- monoclinic Mo₂OBr₄ (C2/m): r2SCAN+U+rVV10 largest site-resolved magnetic moment 1.34 μB, magnetisation μ_0M 0.00 T, E(lowest non-FM order) − E(FM) -192 meV per magnetic atom
- tetragonal LaMnSiH (P4/nmm): DFT (r2SCAN) largest site-resolved magnetic moment 3.64 μB, magnetisation μ_0M 0.00 T, Fermi-level spin polarization magnitude 0.0 %, E(lowest non-FM order) − E(FM) -277 meV per magnetic atom
- tetragonal potassium nickel sulfide KNi₂S₂ (I4/mmm): DFT (r2SCAN) (remark: the magnetic order is undecided) largest site-resolved magnetic moment 1.10 μB, magnetisation μ_0M 0.36 T, Fermi-level spin polarization magnitude 39 %, E(lowest non-FM order) − E(FM) 0.0 meV per magnetic atom
- tetragonal manganese cobalt nitride Mn₅Co₃N (P4/mmm): DFT (r2SCAN) largest site-resolved magnetic moment 3.14 μB, magnetisation μ_0M 1.49 T, Fermi-level spin polarization magnitude 67 %, E(lowest non-FM order) − E(FM) -47 meV per magnetic atom